Calculations on rhombohedral Sc$_2$O$_3$ in R$\bar{3}$c with AMSET without the carriers' screening of phonons (r2SCAN's bands fitted to HSE06's, with spin-orbit coupling) yield a μ$_h$ (AMSET, 600 K) of 1 cm²/Vs, a maximum p-type power factor at 600 K from AMSET of 5.4 μW/(cm K²), a p-type Seebeck coefficient S (10¹⁹ cm⁻³, 600 K, AMSET) of 643 μV/K, a peak p-type ZT at 600 K with an assumed lattice thermal conductivity of 0.31, an AMSET-calculated p-type mobility at 600 K along the axis with the second-highest mobility of 1 cm²/Vs and a Fröhlich scattering rate for holes in the pristine material at 600 K of 421.4 per ps.